Computed values

With r²SCAN, we obtain for BiGa2Ca (space group P4/mmm) an abs. cross section per particle volume (small sphere in water, 400–700 nm) of 11 μm²/μm³ and an abs. cross section per particle volume (small sphere in water, 700–1350 nm) of 2.5 μm²/μm³.
Calculations on Sc2GeP (space group R-3m) with r²SCAN yield a density of states at the Fermi level of 0.35 per eV per atom.
With r²SCAN, we obtain for Os (space group P6_3/mmc) a density of states at the Fermi level of 0.58 per eV per atom.
With r²SCAN, we obtain for Ti3Ho2Si4 (space group P4_12_12) an abs. cross section per particle volume (small sphere in water, 400–700 nm) of 15 μm²/μm³ and an abs. cross section per particle volume (small sphere in water, 700–1350 nm) of 6.3 μm²/μm³.
Calculations on AuSc4SiN (space group Cmcm) with r²SCAN yield an abs. cross section per particle volume (small sphere in water, 400–700 nm) of 15 μm²/μm³ and an abs. cross section per particle volume (small sphere in water, 700–1350 nm) of 5.7 μm²/μm³.
Calculations on CaMn2Al10 (space group Cmcm) with r²SCAN yield a formation energy from the elements of -0.23 eV atom⁻¹.
With r²SCAN, we obtain for Tc2H (space group P-3m1) an ε_2 at 3 eV excluding the intraband (Drude) term of 32 and an ε_2 at 5 eV excluding the intraband (Drude) term of 12.
With r2SCAN+U+rVV10, we obtain for SrAgMnCl6 (space group P-31c) a magnetization of 0.21 T and a Fermi-level spin polarization of 100 %.
Calculations on Ca2Ni12P7 (space group P-6) with r²SCAN yield a colour parameter L* of 76, a colour parameter a* of -1, a b* of 10 and a C* of 10.
With r2SCAN+rVV10, we obtain for La2Ba2Se5 (space group Cmce) an average electron effective mass of 0.88 m_0.
With r²SCAN, we obtain for HfZrAg3 (space group P4/nmm) a modulus of the Zr atomic spin moment with SO coupling of 0.32 μ_B.
With r²SCAN, we obtain for HfYK2S4 (space group P2/m) a Hf–S nearest-neighbor distance of 2.60 Å, an Y–S nearest-neighbor distance of 2.73 Å and a K–S nearest-neighbor distance of 3.08 Å.
With r2SCAN+rVV10, we obtain for C8H14N18 (space group P2_1/c) a ΔE_hull of 374 meV per atom, a cohesive energy E_c of 4.35 eV atom⁻¹ and a mass density of 1.62 g/cm^3.
With r²SCAN, we obtain for BaYAgTe2Se (space group Cmcm) a r²SCAN energy gap without spin-orbit interaction of 1.17 eV.
With r²SCAN, we obtain for ZnCuNiNb (space group P4mm) an incompressibility of 168 GPa.
Calculations on PbCaLi2Cl6 (space group R3) with r2SCAN shifted to the HSE06 gap + SOC yield a n(E ⊥ c) at 589 nm of 1.90 and a real part of the refractive index for E ∥ c at 589 nm of 1.87.
With r2SCAN shifted to the HSE06 gap, we obtain for Mo2AgLaO8 (space group I-4) a long-wavelength limit of the optical refractive index n_∞ of 2.15, an electronic part of the relative permittivity (ε_el) of 4.63, an index of refraction at 589 nm of 2.22, a long-wavelength birefringence of 0.059, a birefringence Δn at 589 nm of 0.068 and a constringence of 24.
Calculations on C12H24HgI2O6 (space group C2/m) with r2SCAN+rVV10 shifted to the HSE06 gap yield a long-wavelength limit of the optical refractive index n_∞ of 1.72, an electronic part of the relative permittivity (ε_el) of 2.97, an index of refraction at 589 nm of 1.76, a long-wavelength birefringence of 0.166, a birefringence Δn at 589 nm of 0.201 and a constringence of 29.
With r²SCAN, we obtain for In4Au5Mg (space group P1) a Bader partial charge averaged over Mg sites of 1.60 e, a Bader partial charge averaged over Au sites of -0.87 e and a Bader partial charge averaged over In sites of 0.69 e.
With r²SCAN, we obtain for Cu3Ce3Sb4 (space group I-43d) an unsigned quadrupole coupling constant (QCC) of Sb of 236 MHz and a highest Sb NQR frequency of 70.8 MHz.
With r²SCAN, we obtain for ZnPd9V2 (space group P4/mmm) an elastic modulus c11 of 231 GPa, an elastic modulus c12 of 159 GPa, an elastic modulus c13 of 152 GPa, an elastic modulus c33 of 224 GPa, an elastic modulus c44 of 97.2 GPa and an elastic modulus c66 of 104 GPa.
With r²SCAN, we obtain for Ti2MoCo (space group P4/mmm) a Ti–Co nearest-neighbor distance of 2.63 Å and a Ti–Mo nearest-neighbor distance of 2.69 Å.
Calculations on Pd2Eu3P4 (space group C2/m) with r²SCAN yield a Drude plasma frequency of 2.67 eV, a v_F,rms of 2.88 ×10⁵ m/s, a ρ·λ of 29.9 ×10⁻¹⁶ Ω m², a lowest free-carrier plasma energy of 1.27 eV, a ħω_p (max) of 3.97 eV and a best-axis ρλ of 18.3 ×10⁻¹⁶ Ω m².
Calculations on Cu3AuIn (space group Imma) with r²SCAN yield an energy width ΔE of the hyperbolic window of 0.00 eV and a ⟨ε_2^inter⟩ (800–2500 nm) of 34.